First-principles data

monoclinic ZrO2 (P21/c), Ga on Zr's site next to a vacancy of O, charge +2, spin 1/2, on the O site with 3 Zr at a mean 2.09 Å, about C1 symmetry, nucleus: Zr with 6 O at 2.02 to 2.20 Å, 2.18 Å from the atom with the most spin / r2SCAN on HSE06 geometries (remark: the isotropic part is numerically unsure by about 3 MHz; the isotropic part lacks core polarization; in a test radical the isotropic part was over 25% off the all-electron value) / ⁹¹Zr Fermi contact term A_iso 12.7 MHz